Simulation summary

HSE06 on r2SCAN geometries predicts that a Ga atom (bonded to 4 O; 3.44 Å from the defect) at an O vacancy holding one H (charge -1; as H on metal; the missing O was bonded to 2 In and 2 Zn; nearest metals Zn at 1.9 Å, In at 2.0 Å, In at 2.5 Å, Zn at 2.8 Å and In at 3.5 Å) in melt-quenched amorphous InGaZnO4 (quench rate 270 K/ps) (remark: such values missed their lab check; a learned potential made the glass; metals trap two of the electrons, and in HSE06 such forms are almost never as stable as charge +1; includes a lasting rearrangement of the glass) has a ⁷¹Ga NMR quadrupolar coupling parameter C_Q of -12.8 MHz.
DFT (r2SCAN) predicts that a Ga atom (bonded to 5 O; 3.99 Å from the defect) at an O vacancy holding one H (charge +1; as H on metal; the missing O was bonded to 3 Ga; nearest metals Ga at 1.8 Å, Ga at 2.0 Å, Ga at 2.0 Å, Zn at 3.2 Å and Ga at 3.4 Å) in amorphous Ga-Zn oxide (Ga:Zn = 5:1) (remark: such values missed their lab check; a learned potential made the glass; includes a lasting rearrangement of the glass) has a ⁷¹Ga NMR quadrupolar coupling parameter C_Q of 19.6 MHz and an EFG asymmetry parameter η of 0.22.
HSE06 on r2SCAN geometries gives a Ga atom (bonded to 4 O; 3.59 Å from the defect) at an O vacancy holding two H (charge +2; as one H on metal and a hydroxyl; the missing O was bonded to 4 Ga; nearest metals Ga at 1.8 Å, Ga at 2.1 Å, Ga at 2.2 Å, Ga at 2.4 Å and Ga at 3.3 Å) in amorphous Ga2O3 (remark: such values missed their lab check; a learned potential made the glass) a ⁷¹Ga NMR quadrupolar coupling parameter C_Q of -18.4 MHz.